Simulation summary

formula & symmetry & functional & remark & result \\
\hline
Hf2SnSSe5 & P3m1 & GAM & doubtful: it includes the strain energy of another functional's geometry & formation energy -0.65 eV per atom \\
TaTi5 & P-1 & DFT-r2SCAN & without LO-TO splitting & highest zone-center phonon frequency 227 cm⁻¹ \\